DFT results

We ran r²SCAN on W₄Re₃CN₂ [P-6m2] and found that its bulk elastic modulus is 388 GPa.
When TiTaB₂ [Pmc2₁] is calculated with PBEsol, the bulk elastic modulus is 261 GPa.
When Ca₂VO₄ [Pbam] is calculated with r2SCAN+U, the bulk elastic modulus is 144 GPa.
When NaMg₇V₂O₉F [P4/mmm] is calculated with r²SCAN, the bulk elastic modulus is 150 GPa.
When Mg2Zr2(TeO6)(BO3)2 [C2] is calculated with r²SCAN, the bulk elastic modulus is 165 GPa.
We ran r²SCAN on W₅Si₃ [I4/mcm] and found that its bulk elastic modulus is 272 GPa.
When GeNS [Pbcn] is calculated with r²SCAN, the bulk elastic modulus is 66 GPa.
When Li2Si2O5 [P21/c] is calculated with r²SCAN, the bulk elastic modulus is 57 GPa.
When LiBe₂AlSe₄ [I-4] is calculated with r²SCAN, the bulk elastic modulus is 62 GPa.
We ran r2SCAN+rVV10 on CdBe₄Te₅ [P-4m2] and found that its bulk elastic modulus is 56 GPa.
When SrNd₃Te₄ [Pm-3m] is calculated with r²SCAN, the bulk elastic modulus is 55 GPa.
When LiFe₂F₇ [P2₁/c] is calculated with r2SCAN+U, the bulk elastic modulus is 46 GPa.